monoclinic Ta4VCN4 (Cm) by r2SCAN => unit-cell parameter a 12.41 Å, unit-cell parameter b 2.935 Å, c-axis lattice parameter 5.817 Å, crystallographic density Dx 13.26 g/cm^3, mean nearest-neighbour (NN) spacing 2.174 Å, conventional-cell β 95.26 degrees